interstitial oxygen in amorphous InGaZnO4, at a site where it rests at charge 0 as a peroxide ion, with O bonded to Ga at 1.95 Å, Ga at 2.16 Å, and O bonded to Zn at 1.99 Å, Ga at 2.03 Å
functional: HSE06 hybrid DFT
remark: a learned potential made the glass; not checked against measurements, and a related check on crystals missed; a single hole may be bound too weakly; one site in one model; includes a lasting rearrangement of the glass
E_c − ε(0/-): -0.20 eV
E_c − ε(-/2-): 1.26 eV
ε(0/-) − E_v: 2.85 eV
ε(-/2-) − E_v: 1.39 eV

STHs (O-O peroxide defect, q = +2) in a-In-Ga-O (In/Ga = 1/1), on atoms within a few Å of an O site at the top of the valence band, originally bonded to Ga at 1.85 Å, In at 2.02 Å, In at 2.22 Å
functional: DD-PBE0
remark: a learned potential made the glass; not checked against measurements, and a related check on crystals missed; one site in one model
E_c − ε(2+/0): 1.75 eV
ε(2+/0) − E_v: 1.78 eV

V_O in a-In-Ga-O (In:Ga = 1:2), 180-atom sample no. 8
functional: r2SCAN meta-GGA
remark: a learned potential made the glass; not checked against measurements; the RPA puts such levels lower in energy; corrected for the glass's own relaxation
energy of the conduction band minimum relative to the (+2/0) transition level, between each charge state's most favourable site: -0.43 eV

amorphous indium gallium zinc oxide (In:Ga:Zn = 2:3:1 in atomic ratio) with interstitial oxygen, at a site where it rests at charge 0 as a peroxide ion, with O bonded to Ga at 1.93 Å, Ga at 1.96 Å, and O bonded to Ga at 2.00 Å, Ga at 2.07 Å
functional: HISS
remark: a learned potential made the glass; not checked against measurements, and a related check on crystals missed; one site in one model; includes a lasting rearrangement of the glass
E_c − ε(0/2-): 1.30 eV
ε(0/2-) − E_v: 2.34 eV

oxygen vacancy (V_O) in amorphous indium gallium zinc oxide with In:Ga:Zn = 3:1:2, mean over sites
functional: r2SCAN meta-GGA
remark: a learned potential made the glass; not checked against measurements; the RPA puts such levels lower in energy; leaves out sites that trap nothing, so probably too deep for the whole film; some of its traps are shallow in r2SCAN, and may ionise in a larger cell
E_c − ε(2+/0): -0.50 eV
trap depth below E_C of the (+2/0) level, after any downhill migration hop in each charge state: -0.66 eV
ε(+2/0) below the CBM, with both charge states at the same site: -0.35 eV

F_O in amorphous In-Ga-Zn-O (In:Ga:Zn = 2:1:2), at an O site originally bonded to Zn at 1.93 Å, Zn at 1.93 Å, In at 2.16 Å, In at 2.22 Å
functional: HSE06 hybrid DFT
remark: a learned potential made the glass; not checked against measurements; one site in one model; includes a lasting rearrangement of the glass
E_c − ε(+/-): -0.90 eV

F dopant at the O site of amorphous In-Zn-O with cation ratio In:Zn = 1:1, at an O site originally bonded to In at 2.08 Å, In at 2.12 Å, In at 2.15 Å
functional: HSE06 hybrid DFT
remark: a learned potential made the glass; not checked against measurements; one site in one model; may include the glass's own relaxation; in a larger cell the conduction band may take its electrons
E_c − ε(+/-): -0.54 eV

an O vacancy holding one H in amorphous In-Ga-Zn oxide (In:Ga:Zn = 1:1:2), mean over sites
functional: DD-PBE0
remark: a learned potential made the glass; not checked against measurements; some of its traps are shallow in r2SCAN, and may ionise in a larger cell
E_c − ε(+/-): -0.15 eV
trap depth below E_C of the (+1/-1) level, after any downhill migration hop in each charge state: -0.30 eV